First-principles data

According to DFT-r2SCAN, an O atom (neighbours Zn at 1.92 Å (which has 5 O), Zn at 1.97 Å (4 O), In at 2.02 Å (5 O); 3.97 Å from the defect) at an O vacancy holding one H (charge -1; as H on metal; the missing O was bonded to 1 In, 1 Ga and 1 Zn; nearest metals Zn at 1.5 Å, Ga at 2.0 Å, In at 2.8 Å, In at 3.2 Å and Ga at 3.3 Å) in InGaZnO4 (amorphous, quench rate = 270 K/ps) (remark: such values missed their lab check; a learned potential made the glass; it may ionize in a larger cell; metals trap two of the electrons, and in HSE06 such forms are almost never as stable as charge +1; the sign means little, as η is near 1) has a quadrupole coupling C_Q of ¹⁷O of -2.56 MHz and a field-gradient asymmetry η of 0.89.